r2SCAN on HSE06 geometries gives an oxygen divacancy in monoclinic hafnium(IV) oxide (charge -3, spin 1/2, on the O site with 4 Hf at a mean 2.20 Å and the O site with 4 Hf at a mean 2.20 Å, about Ci symmetry, nucleus: Hf with 6 O at 2.06 to 2.28 Å, 3.36 Å from the atom with the most spin, mean of 2 alike) (remark: hardly checked against measurements for such a metal; the orbital term is left out, and may be large; the isotropic part lacks core polarization) an isotropic ¹⁷⁷Hf hyperfine coupling a of 33.4 MHz and an axial ¹⁷⁷Hf hyperfine coupling b (A∥ = a + 2b) of 2.38 MHz.